First-principles data

compound, case, functional, remark, reaction threshold energy from thermochemistry at 0 K [eV]
the gas-phase dissociative ionization e⁻ + GaHMe → GaMe⁺ + H + 2 e⁻, -, ωB97M-V//ωB97X-D3(BJ), not checked against measurements, 9.37
gas-phase ion-pair formation e⁻ + Hf(CH2SiMe3)Cl3 → HfCl3⁻ + CH2SiMe3⁺ (rearranged) + e⁻, -, r²SCAN-D4//ωB97X-D3(BJ), not checked against measurements, 8.82
gas-phase ion-pair formation e⁻ + BMe2(SiCl3) → BMe2⁺ + SiCl3⁻ + e⁻, -, B2GP-PLYP-D3(BJ)//ωB97X-D3(BJ), not checked against measurements, 6.93
the gas-phase ion-pair formation e⁻ + WH2Cl4 → WH2Cl3⁺ + Cl⁻ + e⁻, -, ωB97M-V//ωB97X-D3(BJ), not checked against measurements, 7.30
reaction CH2ClBr(g) + e⁻ → CH2Cl⁺(g) + Br⁻(g) + e⁻, -, PBE0-D3(BJ)//ωB97X-D3(BJ), not checked against measurements, 8.27
the gas-phase dissociative electron attachment e⁻ + TiF2 → TiF + F⁻, -, B2GP-PLYP-D3(BJ)//ωB97X-D3(BJ), not checked against measurements, 3.10
gas-phase DEA reaction WOCl4 + e⁻ → WOCl3⁻ + Cl, -, r²SCAN-D4//ωB97X-D3(BJ), not checked against measurements, 0.93
gas-phase DI process e⁻ + InH2(NiPr2) → 2e⁻ + InH2⁺ + NiPr2, -, ωB97M-V//ωB97X-D3(BJ), not checked against measurements, 9.34
gas-phase dissociative ionization e⁻ + BHEt2 → BEt2⁺ + H + 2 e⁻, -, CCSD(T)//ωB97X-D3(BJ), not checked against measurements, 10.34
gas-phase ion-pair formation e⁻ + nPr → CH3CH2CH⁺ (rearranged) + H⁻ + e⁻, parent molecule: propyl radical, ωB97M-V//ωB97X-D3(BJ), not checked against measurements, 10.07
formation of the GeH3⁺/TiCl3⁻ ion pair in electron collisions with free Ti(GeH3)Cl3 molecules, -, B2GP-PLYP-D3(BJ)//ωB97X-D3(BJ), not checked against measurements, 7.78
gas-phase ion-pair formation e⁻ + Cu(dmap) → Cu⁻ + dmap⁺ (rearranged) + e⁻, dmap: 1-dimethylamino-2-propoxo, r²SCAN-D4//ωB97X-D3(BJ), not checked against measurements, 6.80
gas-phase dissociative ionization e⁻ + GaMe2(OSiH3) → GaMe(OSiH3) + CH3⁺ + 2 e⁻, -, r²SCAN-D4//ωB97X-D3(BJ), not checked against measurements, 13.08
the gas-phase dissociative electron attachment e⁻ + GaMe2(NHMe) → GaMe2 + NHMe⁻, -, r²SCAN-D4//ωB97X-D3(BJ), not checked against measurements, 3.19
gas-phase dissociative electron attachment e⁻ + Nb(vinyl)Cl4 → NbCl4⁻ + C2H3, -, B2GP-PLYP-D3(BJ)//ωB97X-D3(BJ), not checked against measurements, -0.33
gas-phase dissociative electron attachment e⁻ + TiMeCl3 → TiMeCl2⁻ + Cl, -, r²SCAN-D4//ωB97X-D3(BJ), not checked against measurements, 3.10